DFT results

[LDA] FeCo2Ni in No. 123, (110)-oriented surface, 6.9-Å-thick slab: work function φ = 4.7 eV
[GGA-PBE] La2Ni2In in P4/mbm: mean atomic volume = 23 Å3/atom
[GGA-PBEsol] baddeleyite-type NbNO: E_f = -1.9 eV per atom
[r²SCAN] ordered Hf0.5Ti0.5N in No. 123, neutral N vacancy (next to 4 Hf and 2 Ti), calculated in a cell of 32 atoms: density of states N(E) averaged over approximately EF ± 0.4 eV = 0.395 states/eV per atom
[LAK] WMoTeSe3, nanosheet (remark: doubtful: it includes the strain energy of another functional's geometry): alloy formation energy referenced to the corresponding WMoSe4 and WMoTe4 sheets = 10.59 meV per atom
[GGA-PBEsol] A15 Mo3Re: density of states N(E) averaged over approximately EF ± 0.4 eV = 0.795 states/eV per atom
[GGA-PBE] Co2PtPdSi4 in No. 6, neutral Co vacancy (next to 2 Co, 2 Pt and 6 Si), calculated in a cell of 32 atoms: density of states N(E) averaged over approximately EF ± 0.4 eV = 0.314 states/eV per atom
[GGA-PBE] NaHg2, (10-10)-oriented film, ~14 Å thick, outermost Hg replaced by Ag: mean nearest-neighbour distance = 3.009 Å, geometric thickness (center to center of the outermost atoms) = 11.48 Å, substituent–host NN distance in the slab = 2.803 Å
[GGA-PBEsol] NbC in No. 216, (110)-oriented surface, 5.1-Å-thick slab: density of states N(E) averaged over approximately EF ± 0.2 eV = 0.580 states/eV per atom
[LDA] RuIr in No. 166, (11-20)-oriented surface, 8.1-Å-thick slab: work function φ = 4.9 eV
[GGA-PBEsol] Zr2CoNiSi4 in No. 6, Hf at the Zr position (next to 2 Ni, 7 Si and 4 Zr), 25% Hf doping: density of states N(E) averaged over approximately EF ± 0.4 eV = 0.399 states/eV per atom
[GGA-PBEsol] Hg2Zn2SeSTe2 in No. 6 (remark: doubtful: it includes the strain energy of another functional's geometry): E_f = -0.3 eV per atom
[GGA-PBEsol] TiTa2NbC4 in No. 65, B at the C position (next to 1 Nb, 4 Ta and 1 Ti), 12.5% B doping: density of states N(E) averaged over approximately EF ± 0.4 eV = 0.319 states/eV per atom
[GGA-PBE] ZnAl2 in No. 164, -3% in-plane biaxial strain, (0001)-oriented (pseudocubic {111}): density of states N(E) averaged over approximately EF ± 0.4 eV = 0.357 states/eV per atom
[GGA-PBE] Mg3Zn2O5 in R-3m, F substituting for O (site 1 of 3), 1 in 20: theoretical maximum gap around the Fermi energy = 2.291 eV, theoretical HOMO-LUMO gap = 0.000 eV
[GGA-PBEsol] HfTeF2 in No. 123, Zr at the Hf position, substitution level 1/8: cell parameter a = 4.134 Å, lattice parameter c = 5.481 Å, average distance from the dopant site to its 4 nearest neighbors = 2.081 Å, lattice volume change on a per-atom basis = 0.185 %
[LDA (VWN)] MnBr2, nanosheet: largest on-site spin moment = 4.405 μ_B
[r²SCAN] delta′-NbN in No. 194: cell parameter a = 2.969 Å, lattice parameter c = 5.582 Å; vs expt.: a = 2.968, c = 5.548 Å (hexagonal)
[r2SCAN+D3(BJ)] GeS2 in P42/nmc, sheet, 2 layers: cleavage energy = 0.3 J m-2
[HSE06@PBE] tetragonal BaO2 in I4/mmm: theoretical bandgap = 3.9 eV
[GGA-PBEsol] wurtzite ZnTe in P63mc, (10-10) surface, 7.4 Å film: VBM depth below vacuum = 5.2 eV; vs expt.: ZnTe (cubic): ionisation energy 5.76 eV (298 K, photoelectric threshold)
[GGA-PBEsol] Ta2NbGe6 in No. 21: frequency of the lowest Γ-point optical mode (negative values denote imaginary frequencies) = 78.97 cm⁻¹
[LDA] TiSn2S6 in No. 12: mean atomic volume = 20 Å3/atom
[r²SCAN] Pt, (001) film, about 10 Å thick, with Rh for the outermost Pt: theoretical bandgap = 0.0 eV
[r²SCAN] YVO4 in No. 141, neutral H at an interstitial site, 36-atom host supercell, chemical potentials taken from the elemental phases: formation energy E_f = 0.8 eV
[MACE-MPA-0 (machine-learned potential)] TiIrO3 in No. 161: mean atomic volume = 11 Å3/atom
[r²SCAN] NaCl-type BaSe, (110)-oriented surface, 11.6-Å-thick slab: VBM depth below vacuum = 3.9 eV; vs expt.: BaSe (cubic, Fm-3m): ionisation energy 4.7 eV (298 K, photoelectric threshold)
[GGA-PBE] MnP-type NiSi in No. 62, (001)-oriented surface, 11.0-Å-thick slab: density of states N(E) averaged over approximately EF ± 0.2 eV = 0.378 states/eV per atom
[LDA] tetragonal WSi2, neutral W antisite on the Si site, -0.5% biaxial (001) strain, 27-atom supercell, W-rich conditions (remark: doubtful: it includes the strain energy of another functional's geometry): formation energy E_f = 3.4 eV
[GGA-PBE] ordered Hf0.5Zr0.5O2 in No. 59, (010)-oriented surface, 3.6-Å-thick slab: mean nearest-neighbour distance = 1.989 Å, vertical distance between the film's topmost and bottommost nuclei = 1.907 Å, minimum atomic pair distance r_min = 1.981 Å
[GGA-PBE] PtPd5Si3 in No. 38, (010)-oriented surface, 16.8-Å-thick slab: mean nearest-neighbour distance = 2.442 Å, vertical distance between the film's topmost and bottommost nuclei = 15.31 Å, minimum atomic pair distance r_min = 2.355 Å
[LDA] Cs3BiAs2F18 in P-3: alloy formation enthalpy from the R-3 parent compounds CsAsF6 and CsBiF6 = 2.685 meV per atom